Computed values

MnAsO4 (C2/c, #15), element: Mg / derived from the filling of voids (a learned potential's choice of filling) / capacity on filling it with Mg 130 mAh/g